1. clean In0.5Ga0.5As(110), etch step *AsH2 + *AsH → *As + AsH3(g) (AsH3 forming from AsH2 and a neighbouring AsH; once the site has reacted with 3 HF), in-plane supercell area: 1.46 nm2: r²SCAN+rVV10 (remark: the alloy is an ordered stand-in; the saddle covers only a later part of the step) interatomic As-H distance in the activated complex (bond made by the reaction) 1.79 Å, arsenic-hydrogen distance in the transition-state geometry, for the bond that breaks 1.83 Å, arsenic-indium distance in the transition-state geometry, for the bond that breaks 2.65 Å, arsenic-gallium distance in the transition-state geometry, for the bond that breaks 4.40 Å, ν_imag of the transition state (lower bound) 589 1/cm